Q: What does GGA-PBEsol give for H2Cd2O2BrCl [P3m1] (1 + 1 superlattice)?
A: The volume is 15.4 Å³ per atom.

Task: estimate the GGA-PBE result for PdNiTe2Se2 [P2, no. 3] ((2+2) SL).
Answer: volume 22.6 Å³ per atom

Task: estimate the PBE+D3 result for a 2D sheet of BiSbSeTe2 (parallel bilayer, Te-on-Se stacking).
Answer: calculated band gap 0.42 eV

Q: What does GGA-PBEsol give for Cd4AsPCl2 [Pm, no. 6] ((2+2) SL)?
A: The formation energy is -0.33 eV per atom.